First-principles data

Formula; Symmetry; Case; Theory; Remark; CBM effective mass [m_0]
CH7N7O4; #7; +3.6% biaxial strain in the (001) plane; r²SCAN+D3(BJ); doubtful; 9.32
ZrTi2Pt3Si3; #156; +2% biaxial strain in the (0001) plane, other dimensions held; HLE16; -; 0.49
CsAuO; #63; -; PBEsol; doubtful: two programs disagree under PBEsol; 1.04
C16H6S6; #15; at 2 GPa; rVV10; doubtful; 2.28
SnO; #31; -; r²SCAN+rVV10; -; 0.35
S8O; #29; -; r²SCAN+D3(BJ); -; 1.99
C6H4F8N2O6; #2; at 2 GPa; HISS; doubtful; 5.79
HfSiO4; #65; on the lattice of TiSiO4; WC; -; 0.59
alpha-KrF2; -; at 1.5 GPa; r²SCAN+D3(BJ); -; 0.99
ordered Ca3Mo0.5W0.5O6; #148; +3% uniaxial strain along [11-20]; LAK; doubtful; 4.82
ordered Hf0.5Zr0.5S1.25Se0.75; #6; -; rev-vdW-DF2; -; 0.42
YBiO2Se; #63; -; r2SCAN; -; 0.58
calcium ferrite-type CaAl2O4; Pnma; at 4 GPa; r2SCAN; -; 0.86
SrZrSe3; #62; -; PBEsol; doubtful: the gap is so narrow that the bands may be inverted; 0.42
C8H8BrNSe2; #4; at 2 GPa; r2SCAN; -; 1.88
In6AlSb7; #146; -; HISS; -; 0.05
ordered Hf0.6Zr0.4O2; #166; -; r2SCAN; -; 1.08
Lu2NiZnO6; #12; -; r2SCAN; -; 1.70
B6As5Sb; #8; +2% biaxial strain in the (001) plane, other dimensions held; GFN1-xTB (tight binding); -; 0.36
LiTaO3; #167; -; vdW-DF; doubtful; 0.63
CFN; #44; at 2 GPa; r²SCAN+D3(BJ); -; 0.78
MgGeN2; R-3m; -; mTASK; -; 0.42
Ge8H19AlCl2N2; #4; -; rev-vdW-DF2; -; 1.50
Li3VO4; #13; -3% uniaxial strain along [010], other dimensions held; LDA; -; 3.18